Simulation summary

When Sb substitution for Si at the (011) TB in MnP-type NiSi (one solute atom per 0.66 nm²) is calculated with RPBE (remark: not checked against measurements), the energy change on moving the solute from a substitutional site in bulk NiSi to the most stable segregation site is -0.21 eV.